Calculated properties

Within r²SCAN on HSE06 geometries, an As atom occupying an O lattice site in wurtzite zinc oxide (P63mc, no. 186) (charge +1, spin 1, about C1 symmetry, nucleus: Zn with 3 O at 1.92 Å and 1 As at 2.47 Å, 2.47 Å from the atom with the most spin) (remark: the isotropic part lacks core polarization) is found to have an isotropic hyperfine coupling constant of ⁶⁷Zn of -7.77 MHz and an axial hyperfine parameter b(⁶⁷Zn) (where A∥ = a + 2b) of 5.46 MHz.